Calculated properties

Formula, System, Functional, Remark, Result
gaseous SiCl2(PMe3), name: dichloro(trimethylphosphine)silicon, G0W0@ωB97X-D3(BJ)//ωB97X-D3(BJ), -, "electron binding energy of occupied level 1, numbered downward from the highest with degenerate levels taken together 7.9 eV; electron binding energy of occupied level 2, numbered downward from the highest with degenerate levels taken together 10.3 eV; electron binding energy of occupied level 3, numbered downward from the highest with degenerate levels taken together 10.6 eV; electron binding energy of occupied level 4, numbered downward from the highest with degenerate levels taken together 11.0 eV; electron binding energy of occupied level 5, numbered downward from the highest with degenerate levels taken together 11.7 eV; electron binding energy of occupied level 6, numbered downward from the highest with degenerate levels taken together 12.2 eV"
gaseous Al(dmae), name: (2-dimethylaminoethoxo)aluminium, G0W0@ωB97X-D3(BJ)//ωB97X-D3(BJ), -, "electron binding energy of occupied level 1, numbered downward from the highest with degenerate levels taken together 7.3 eV"
gaseous NEtMe2, name: ethyldimethylamine, G0W0@ωB97X-D3(BJ)//ωB97X-D3(BJ), -, "electron binding energy of occupied level 1, numbered downward from the highest with degenerate levels taken together 8.6 eV; electron binding energy of occupied level 2, numbered downward from the highest with degenerate levels taken together 12.3 eV; electron binding energy of occupied level 3, numbered downward from the highest with degenerate levels taken together 12.4 eV; electron binding energy of occupied level 4, numbered downward from the highest with degenerate levels taken together 12.9 eV; electron binding energy of occupied level 5, numbered downward from the highest with degenerate levels taken together 13.2 eV; electron binding energy of occupied level 6, numbered downward from the highest with degenerate levels taken together 13.9 eV"
gaseous SiMe3(nPr), name: trimethyl(propyl)silane, G0W0@ωB97X-D3(BJ)//ωB97X-D3(BJ), -, "electron binding energy of occupied level 1, numbered downward from the highest with degenerate levels taken together 10.2 eV; electron binding energy of occupied level 2, numbered downward from the highest with degenerate levels taken together 10.8 eV; electron binding energy of occupied level 3, numbered downward from the highest with degenerate levels taken together 12.0 eV; electron binding energy of occupied level 4, numbered downward from the highest with degenerate levels taken together 12.2 eV; electron binding energy of occupied level 5, numbered downward from the highest with degenerate levels taken together 13.2 eV; electron binding energy of occupied level 6, numbered downward from the highest with degenerate levels taken together 13.4 eV"
gaseous ZrCl2(NMe2), name: dichloro(dimethylamido)zirconium, G0W0@ωB97X-D3(BJ)//ωB97X-D3(BJ), not checked against measurements, "electron binding energy of occupied level 1, numbered downward from the highest with degenerate levels taken together 7.0 eV; electron binding energy of occupied level 2, numbered downward from the highest with degenerate levels taken together 9.4 eV; electron binding energy of occupied level 3, numbered downward from the highest with degenerate levels taken together 11.4 eV; electron binding energy of occupied level 4, numbered downward from the highest with degenerate levels taken together 11.6 eV; electron binding energy of occupied level 5, numbered downward from the highest with degenerate levels taken together 11.9 eV; electron binding energy of occupied level 6, numbered downward from the highest with degenerate levels taken together 12.3 eV"
gaseous HfCp2Br2, name: dibromobis(cyclopentadienyl)hafnium, G0W0@ωB97X-D3(BJ)//ωB97X-D3(BJ), not checked against measurements, "electron binding energy of occupied level 1, numbered downward from the highest with degenerate levels taken together 8.6 eV; electron binding energy of occupied level 2, numbered downward from the highest with degenerate levels taken together 9.0 eV; electron binding energy of occupied level 3, numbered downward from the highest with degenerate levels taken together 10.1 eV; electron binding energy of occupied level 4, numbered downward from the highest with degenerate levels taken together 10.4 eV; electron binding energy of occupied level 5, numbered downward from the highest with degenerate levels taken together 10.6 eV; electron binding energy of occupied level 6, numbered downward from the highest with degenerate levels taken together 10.8 eV"
gaseous [AlH3]2, name: aluminium trihydride dimer, G0W0@ωB97X-D3(BJ)//ωB97X-D3(BJ), -, "electron binding energy of occupied level 1, numbered downward from the highest with degenerate levels taken together 11.5 eV"
gaseous CoH(iPr-amd), "name: (N,N'-diisopropylacetamidinato)hydridocobalt", G0W0@ωB97X-D3(BJ)//ωB97X-D3(BJ), not checked against measurements, "electron binding energy of occupied level 1, numbered downward from the highest with degenerate levels taken together 7.8 eV; electron binding energy of occupied level 2, numbered downward from the highest with degenerate levels taken together 8.9 eV; electron binding energy of occupied level 3, numbered downward from the highest with degenerate levels taken together 9.0 eV; electron binding energy of occupied level 4, numbered downward from the highest with degenerate levels taken together 9.3 eV; electron binding energy of occupied level 5, numbered downward from the highest with degenerate levels taken together 9.5 eV; electron binding energy of occupied level 6, numbered downward from the highest with degenerate levels taken together 10.1 eV"
gaseous GaMeF2, name: difluoro(methyl)gallium, G0W0@ωB97X-D3(BJ)//ωB97X-D3(BJ), -, "electron binding energy of occupied level 1, numbered downward from the highest with degenerate levels taken together 12.4 eV"
gaseous SiMe2(OiPr), name: isopropoxodimethylsilicon, G0W0@ωB97X-D3(BJ)//ωB97X-D3(BJ), not checked against measurements, "electron binding energy of occupied level 1, numbered downward from the highest with degenerate levels taken together 7.4 eV; electron binding energy of occupied level 2, numbered downward from the highest with degenerate levels taken together 10.4 eV; electron binding energy of occupied level 3, numbered downward from the highest with degenerate levels taken together 10.6 eV; electron binding energy of occupied level 4, numbered downward from the highest with degenerate levels taken together 10.9 eV; electron binding energy of occupied level 5, numbered downward from the highest with degenerate levels taken together 11.3 eV; electron binding energy of occupied level 6, numbered downward from the highest with degenerate levels taken together 11.4 eV"
gaseous SO2, name: sulfur dioxide, G0W0@ωB97X-D3(BJ)//ωB97X-D3(BJ), -, "electron binding energy of occupied level 1, numbered downward from the highest with degenerate levels taken together 12.5 eV; electron binding energy of occupied level 2, numbered downward from the highest with degenerate levels taken together 13.3 eV; electron binding energy of occupied level 3, numbered downward from the highest with degenerate levels taken together 13.6 eV; electron binding energy of occupied level 4, numbered downward from the highest with degenerate levels taken together 16.9 eV; electron binding energy of occupied level 5, numbered downward from the highest with degenerate levels taken together 17.0 eV; electron binding energy of occupied level 6, numbered downward from the highest with degenerate levels taken together 17.0 eV"
gaseous W(CO)5(py), name: pentacarbonyl(pyridine)tungsten, G0W0@ωB97X-D3(BJ)//ωB97X-D3(BJ), not checked against measurements, "electron binding energy of occupied level 1, numbered downward from the highest with degenerate levels taken together 7.2 eV; electron binding energy of occupied level 2, numbered downward from the highest with degenerate levels taken together 7.6 eV; electron binding energy of occupied level 3, numbered downward from the highest with degenerate levels taken together 10.6 eV; electron binding energy of occupied level 4, numbered downward from the highest with degenerate levels taken together 11.5 eV; electron binding energy of occupied level 5, numbered downward from the highest with degenerate levels taken together 11.9 eV; electron binding energy of occupied level 6, numbered downward from the highest with degenerate levels taken together 13.3 eV"
gaseous MoCl4(NCMe), name: (acetonitrile)tetrachloromolybdenum, G0W0@ωB97X-D3(BJ)//ωB97X-D3(BJ), not checked against measurements, "electron binding energy of occupied level 1, numbered downward from the highest with degenerate levels taken together 8.5 eV; electron binding energy of occupied level 2, numbered downward from the highest with degenerate levels taken together 10.4 eV; electron binding energy of occupied level 3, numbered downward from the highest with degenerate levels taken together 10.8 eV; electron binding energy of occupied level 4, numbered downward from the highest with degenerate levels taken together 11.1 eV; electron binding energy of occupied level 5, numbered downward from the highest with degenerate levels taken together 11.4 eV; electron binding energy of occupied level 6, numbered downward from the highest with degenerate levels taken together 11.4 eV"
gaseous ZrHCl2, name: dichlorohydridozirconium, G0W0@ωB97X-D3(BJ)//ωB97X-D3(BJ), not checked against measurements, "electron binding energy of occupied level 1, numbered downward from the highest with degenerate levels taken together 8.1 eV; electron binding energy of occupied level 2, numbered downward from the highest with degenerate levels taken together 11.1 eV; electron binding energy of occupied level 3, numbered downward from the highest with degenerate levels taken together 12.3 eV; electron binding energy of occupied level 4, numbered downward from the highest with degenerate levels taken together 12.5 eV; electron binding energy of occupied level 5, numbered downward from the highest with degenerate levels taken together 13.0 eV; electron binding energy of occupied level 6, numbered downward from the highest with degenerate levels taken together 13.6 eV"
gaseous GeMe3(OSiH3), name: trimethyl(siloxy)germane, G0W0@ωB97X-D3(BJ)//ωB97X-D3(BJ), -, "electron binding energy of occupied level 1, numbered downward from the highest with degenerate levels taken together 10.4 eV; electron binding energy of occupied level 2, numbered downward from the highest with degenerate levels taken together 10.6 eV; electron binding energy of occupied level 3, numbered downward from the highest with degenerate levels taken together 11.6 eV; electron binding energy of occupied level 4, numbered downward from the highest with degenerate levels taken together 13.2 eV; electron binding energy of occupied level 5, numbered downward from the highest with degenerate levels taken together 13.4 eV; electron binding energy of occupied level 6, numbered downward from the highest with degenerate levels taken together 14.0 eV"
gaseous TiF, name: titanium monofluoride, G0W0@ωB97X-D3(BJ)//ωB97X-D3(BJ), not checked against measurements, "electron binding energy of occupied level 1, numbered downward from the highest with degenerate levels taken together 7.0 eV; electron binding energy of occupied level 2, numbered downward from the highest with degenerate levels taken together 7.8 eV; electron binding energy of occupied level 3, numbered downward from the highest with degenerate levels taken together 13.6 eV; electron binding energy of occupied level 4, numbered downward from the highest with degenerate levels taken together 14.1 eV; electron binding energy of occupied level 5, numbered downward from the highest with degenerate levels taken together 34.2 eV"
gaseous HfCl4(OMe2), name: tetrachloro(dimethyl ether)hafnium, G0W0@ωB97X-D3(BJ)//ωB97X-D3(BJ), not checked against measurements, "electron binding energy of occupied level 1, numbered downward from the highest with degenerate levels taken together 11.2 eV; electron binding energy of occupied level 2, numbered downward from the highest with degenerate levels taken together 11.7 eV; electron binding energy of occupied level 3, numbered downward from the highest with degenerate levels taken together 11.8 eV; electron binding energy of occupied level 4, numbered downward from the highest with degenerate levels taken together 12.2 eV; electron binding energy of occupied level 5, numbered downward from the highest with degenerate levels taken together 12.3 eV; electron binding energy of occupied level 6, numbered downward from the highest with degenerate levels taken together 12.5 eV"
gaseous SnCl, name: tin monochloride, G0W0@ωB97X-D3(BJ)//ωB97X-D3(BJ), not checked against measurements, "electron binding energy of occupied level 1, numbered downward from the highest with degenerate levels taken together 7.2 eV; electron binding energy of occupied level 2, numbered downward from the highest with degenerate levels taken together 10.8 eV; electron binding energy of occupied level 3, numbered downward from the highest with degenerate levels taken together 11.3 eV; electron binding energy of occupied level 4, numbered downward from the highest with degenerate levels taken together 11.5 eV; electron binding energy of occupied level 5, numbered downward from the highest with degenerate levels taken together 11.7 eV; electron binding energy of occupied level 6, numbered downward from the highest with degenerate levels taken together 14.8 eV"
gaseous SbMe2(NEtMe), name: (ethylmethylamido)dimethylantimony, G0W0@ωB97X-D3(BJ)//ωB97X-D3(BJ), -, "electron binding energy of occupied level 1, numbered downward from the highest with degenerate levels taken together 8.1 eV"
gaseous SiMe3(NiPr2), name: (diisopropylamino)trimethylsilane, G0W0@ωB97X-D3(BJ)//ωB97X-D3(BJ), -, "electron binding energy of occupied level 1, numbered downward from the highest with degenerate levels taken together 8.0 eV; electron binding energy of occupied level 2, numbered downward from the highest with degenerate levels taken together 10.7 eV; electron binding energy of occupied level 3, numbered downward from the highest with degenerate levels taken together 11.0 eV; electron binding energy of occupied level 4, numbered downward from the highest with degenerate levels taken together 11.7 eV; electron binding energy of occupied level 5, numbered downward from the highest with degenerate levels taken together 12.0 eV; electron binding energy of occupied level 6, numbered downward from the highest with degenerate levels taken together 12.6 eV"
gaseous ScCl2(NMe2), name: dichloro(dimethylamido)scandium, G0W0@ωB97X-D3(BJ)//ωB97X-D3(BJ), not checked against measurements, "electron binding energy of occupied level 1, numbered downward from the highest with degenerate levels taken together 9.2 eV; electron binding energy of occupied level 2, numbered downward from the highest with degenerate levels taken together 11.4 eV; electron binding energy of occupied level 3, numbered downward from the highest with degenerate levels taken together 11.5 eV; electron binding energy of occupied level 4, numbered downward from the highest with degenerate levels taken together 11.7 eV; electron binding energy of occupied level 5, numbered downward from the highest with degenerate levels taken together 12.1 eV; electron binding energy of occupied level 6, numbered downward from the highest with degenerate levels taken together 12.1 eV"
gaseous MoMeCl, name: chloro(methyl)molybdenum, G0W0@ωB97X-D3(BJ)//ωB97X-D3(BJ), not checked against measurements, "electron binding energy of occupied level 1, numbered downward from the highest with degenerate levels taken together 8.4 eV; electron binding energy of occupied level 2, numbered downward from the highest with degenerate levels taken together 8.4 eV; electron binding energy of occupied level 3, numbered downward from the highest with degenerate levels taken together 8.9 eV; electron binding energy of occupied level 4, numbered downward from the highest with degenerate levels taken together 10.2 eV; electron binding energy of occupied level 5, numbered downward from the highest with degenerate levels taken together 10.6 eV; electron binding energy of occupied level 6, numbered downward from the highest with degenerate levels taken together 11.2 eV"
gaseous SiH2(NMe3), name: dihydrido(trimethylamine)silicon, G0W0@ωB97X-D3(BJ)//ωB97X-D3(BJ), -, "electron binding energy of occupied level 1, numbered downward from the highest with degenerate levels taken together 7.3 eV; electron binding energy of occupied level 2, numbered downward from the highest with degenerate levels taken together 10.6 eV; electron binding energy of occupied level 3, numbered downward from the highest with degenerate levels taken together 11.4 eV; electron binding energy of occupied level 4, numbered downward from the highest with degenerate levels taken together 13.9 eV; electron binding energy of occupied level 5, numbered downward from the highest with degenerate levels taken together 14.2 eV; electron binding energy of occupied level 6, numbered downward from the highest with degenerate levels taken together 15.0 eV"
gaseous NFBr, name: bromofluoronitrogen, G0W0@ωB97X-D3(BJ)//ωB97X-D3(BJ), not checked against measurements, "electron binding energy of occupied level 1, numbered downward from the highest with degenerate levels taken together 10.8 eV; electron binding energy of occupied level 2, numbered downward from the highest with degenerate levels taken together 11.7 eV; electron binding energy of occupied level 3, numbered downward from the highest with degenerate levels taken together 11.9 eV; electron binding energy of occupied level 4, numbered downward from the highest with degenerate levels taken together 12.2 eV; electron binding energy of occupied level 5, numbered downward from the highest with degenerate levels taken together 12.6 eV; electron binding energy of occupied level 6, numbered downward from the highest with degenerate levels taken together 13.0 eV"
gaseous Hf(NMe2)3(NSi2H6), name: tris(dimethylamido)(disilylamido)hafnium, G0W0@ωB97X-D3(BJ)//ωB97X-D3(BJ), not checked against measurements, "electron binding energy of occupied level 1, numbered downward from the highest with degenerate levels taken together 8.3 eV; electron binding energy of occupied level 2, numbered downward from the highest with degenerate levels taken together 8.5 eV; electron binding energy of occupied level 3, numbered downward from the highest with degenerate levels taken together 9.6 eV; electron binding energy of occupied level 4, numbered downward from the highest with degenerate levels taken together 10.8 eV; electron binding energy of occupied level 5, numbered downward from the highest with degenerate levels taken together 11.3 eV; electron binding energy of occupied level 6, numbered downward from the highest with degenerate levels taken together 11.3 eV"
gaseous V(O)H3, name: trihydridooxovanadium, G0W0@ωB97X-D3(BJ)//ωB97X-D3(BJ), not checked against measurements, "electron binding energy of occupied level 1, numbered downward from the highest with degenerate levels taken together 12.0 eV; electron binding energy of occupied level 2, numbered downward from the highest with degenerate levels taken together 12.6 eV; electron binding energy of occupied level 3, numbered downward from the highest with degenerate levels taken together 13.8 eV; electron binding energy of occupied level 4, numbered downward from the highest with degenerate levels taken together 14.0 eV; electron binding energy of occupied level 5, numbered downward from the highest with degenerate levels taken together 29.1 eV"
gaseous Rh(C2H4)(CO), name: carbonyl(ethylene)rhodium, G0W0@ωB97X-D3(BJ)//ωB97X-D3(BJ), not checked against measurements, "electron binding energy of occupied level 1, numbered downward from the highest with degenerate levels taken together 8.1 eV; electron binding energy of occupied level 2, numbered downward from the highest with degenerate levels taken together 8.2 eV; electron binding energy of occupied level 3, numbered downward from the highest with degenerate levels taken together 8.5 eV; electron binding energy of occupied level 4, numbered downward from the highest with degenerate levels taken together 8.8 eV; electron binding energy of occupied level 5, numbered downward from the highest with degenerate levels taken together 9.3 eV; electron binding energy of occupied level 6, numbered downward from the highest with degenerate levels taken together 10.9 eV"
gaseous La(OH)(OiPr)2, name: hydroxodiisopropoxolanthanum, G0W0@ωB97X-D3(BJ)//ωB97X-D3(BJ), not checked against measurements, "electron binding energy of occupied level 1, numbered downward from the highest with degenerate levels taken together 9.3 eV; electron binding energy of occupied level 2, numbered downward from the highest with degenerate levels taken together 9.5 eV; electron binding energy of occupied level 3, numbered downward from the highest with degenerate levels taken together 10.5 eV; electron binding energy of occupied level 4, numbered downward from the highest with degenerate levels taken together 12.4 eV; electron binding energy of occupied level 5, numbered downward from the highest with degenerate levels taken together 12.7 eV; electron binding energy of occupied level 6, numbered downward from the highest with degenerate levels taken together 13.5 eV"
gaseous CuCl(PMe3), name: chloro(trimethylphosphine)copper, G0W0@ωB97X-D3(BJ)//ωB97X-D3(BJ), not checked against measurements, "electron binding energy of occupied level 1, numbered downward from the highest with degenerate levels taken together 8.8 eV; electron binding energy of occupied level 2, numbered downward from the highest with degenerate levels taken together 9.0 eV; electron binding energy of occupied level 3, numbered downward from the highest with degenerate levels taken together 9.7 eV; electron binding energy of occupied level 4, numbered downward from the highest with degenerate levels taken together 10.3 eV; electron binding energy of occupied level 5, numbered downward from the highest with degenerate levels taken together 10.3 eV; electron binding energy of occupied level 6, numbered downward from the highest with degenerate levels taken together 12.1 eV"
gaseous AlF(OH), name: fluoro(hydroxo)aluminium, G0W0@ωB97X-D3(BJ)//ωB97X-D3(BJ), not checked against measurements, "electron binding energy of occupied level 1, numbered downward from the highest with degenerate levels taken together 9.1 eV; electron binding energy of occupied level 2, numbered downward from the highest with degenerate levels taken together 12.6 eV; electron binding energy of occupied level 3, numbered downward from the highest with degenerate levels taken together 13.1 eV; electron binding energy of occupied level 4, numbered downward from the highest with degenerate levels taken together 13.6 eV; electron binding energy of occupied level 5, numbered downward from the highest with degenerate levels taken together 15.0 eV; electron binding energy of occupied level 6, numbered downward from the highest with degenerate levels taken together 16.2 eV"
gaseous InMe(NH2)2, name: diamido(methyl)indium, G0W0@ωB97X-D3(BJ)//ωB97X-D3(BJ), -, "electron binding energy of occupied level 1, numbered downward from the highest with degenerate levels taken together 8.8 eV"
gaseous Zn(CH2Ph)Cl, name: (benzyl)chlorozinc, G0W0@ωB97X-D3(BJ)//ωB97X-D3(BJ), -, "electron binding energy of occupied level 1, numbered downward from the highest with degenerate levels taken together 8.5 eV"